## In3NAs2 [P3m1], +2% biaxial strain in the (10-10) plane, other dimensions held
PET-MAD-S 1.6 (machine-learned potential) results
strain energy: 9.446 meV/atom
mean in-plane stress (negative in compression): 3.011 GPa

## rhombohedral GaCuNiLa [R3m], uniaxially strained by +3% along [1-100], zero transverse strain
DFT-PBEsol results
calculated bandgap: 0.00 eV

## cubic NbAlSr2O6 [Fm-3m]
DFT (r2SCAN) results
atomic volume: 11.8 A^3/atom

## trigonal SnHf2S6 [P-3m1], under an applied pressure of 1.5 GPa
HSE06+D3 results
frequency of the lowest Γ-point optical mode (negative values denote imaginary frequencies): 21.07 cm^-1

## rhombohedral W3N2 [R-3m]
hybrid DFT (HSE06) results
electronic DOS in a window of about ±0.2 eV centered on the Fermi energy: 0.384 states/eV per atom

## cubic Cu3HfSe4 [P-43m]
AM05 results
electronic DOS in a window of about ±0.4 eV centered on the Fermi energy: 0.680 states/eV per atom

## Heusler FeCo2Si, under biaxial strain of +0.75% in the (001) plane
PET-OMat-S (machine-learned potential) results
remark: without LO-TO splitting
top zone-centre optical mode: 297 cm^-1

## rhombohedral Ti2Ge3C5 [R3m], fixed Ti2Si3C5 cell
DFT (LDA) results
calculated smallest direct gap: 1.389 eV

## tetragonal GaAcSrO4 [I4mm]
r2SCAN+D3(BJ) results
frequency of the lowest Γ-point optical mode (negative values denote imaginary frequencies): 102.0 cm^-1
direction-averaged optical dielectric constant: 4.081
directionally averaged long-wavelength refractive index: 2.020
birefringence n_∥ − n_⊥ relative to the optic axis: 0.013

## monoclinic AlGa2InSb2As2 [Cm], uniaxial strain ∥ [001]: -3%
DFT (LDA) results
remark: without LO-TO splitting
top zone-centre optical mode: 353 cm^-1

## Ta2WO8 [Cm], +2.25% biaxial strain in the (001) plane, other dimensions held
SevenNet-0 (machine-learned potential) results
remark: without LO-TO splitting
top zone-centre optical mode: 777 cm^-1

## tetragonal BSi2Sb [I-42d]
PET-OMAD-S (machine-learned potential) results
elastic tensor component C44: 74.93 GPa
Voigt-Reuss-Hill Poisson ratio ν_VRH: 0.246
speed of sound (longitudinal, polycrystalline): 6.283 km/s
polycrystalline transverse sound velocity: 3.647 km/s
Debye temperature derived from elastic moduli: 458.5 K